DFT results

hybrid DFT (HSE06) run on In7Sn2 in P-31m, trigonal, (11-20) biaxial strain, ε∥ = +1.6%, ε⊥ = 0 finished: energy relative to the unstrained cell = 3.735 meV/atom, mean in-plane stress, positive in tension = 1.415 GPa
DFT (LDA) run on In3TeS2 in C2/m finished: electron effective mass = 0.10 m_e
DFT (r2SCAN) run on BrCl4ISTl2 in I4mm, tetragonal finished: electron effective mass = 0.45 m_e
DFT (PBEsol) run on MgCo2P2 in I4/mmm finished: volume = 12.5 Å³/atom
DFT (PBEsol) run on ordered ZnS0.8Se0.2 in R3m, rhombohedral finished: elastic Debye temperature = 335.8 K
DFT (PBEsol) run on SnGe2Si5 in P3m1 finished: lowest optical phonon at the zone centre (negative if imaginary) = 44.94 cm⁻¹
HISS run on Ti4O5 in I4/m finished: computed band gap = 0.00 eV
DFT (r2SCAN) run on AuPd2 in Immm, orthorhombic finished: volume = 15.8 Å³/atom
DFT (r2SCAN) run on IrSbP in P21/c, -1.5% biaxial strain in the (001) plane finished: energy relative to the unstrained cell = 10.32 meV/atom, mean in-plane stress, positive in tension = -6.076 GPa
hybrid DFT (HSE06) run on AuPd in Pmmn, orthorhombic finished: computed band gap = 0.00 eV
PET-OMat-S (machine-learned potential) run on NiTaTi2 in P4/mmm, tetragonal finished: volume = 15.6 Å³/atom
DFT (r2SCAN) run on BiK2Mg2P in P4mm, tetragonal finished: volume = 29.1 Å³/atom